DFT results

Task: estimate the r2SCAN+rVV10 result for InCp adsorbed on hydroxylated wurtzite ZnO(0001), with 5.6 bridging OH per nm² (molecularly adsorbed at 0.92 per nm²) (remark: partly dissociated, with a bond stretched by over 18%; the slab has an unscreened polarization field; a bond of the surface opens).
Answer: d_min(In_ads-Zn_surf) 2.55 Å, d_min(In_ads-O_surf) 2.22 Å, maximum change in In–C bond length upon adsorption 0.602 Å and largest Δr(C–C) upon adsorption 0.022 Å